Computed values

Formula & Symmetry & Functional & Result \\
\hline
MgLu2O4 & Cmce & HSE06 & theoretical minimum vertical band gap 5.415 eV \\
GaAl4P5 & I-4m2 & r²SCAN & V/N 21 Å³ per atom \\